First-principles data

We ran r2SCAN on a P atom occupying a Zn lattice site (PZn) in wurtzite ZnO (charge +3) and found that its smallest eigenvalue of the on-site force-constant matrix of P is 52.8 eV/Å², its on-site force constant of P along the intermediate principal axis is 54.3 eV/Å² and its largest eigenvalue of the on-site force-constant matrix of P is 54.3 eV/Å². We ran r2SCAN on a substitutional P atom (PGe) in alpha-Ge (charge +1) and found that its on-site IFC of P (isotropic) is 10.6 eV/Å². When P on Mg's site in MgO (Fm-3m) (charge +3) is calculated with PBEsol, the on-site IFC of P (isotropic) is 32.2 eV/Å². We ran HSE06 on a P atom occupying an As lattice site (PAs) in zinc blende InAs (F4̄3m, #216) (neutral) and found that its on-site IFC of P (isotropic) is 10.0 eV/Å².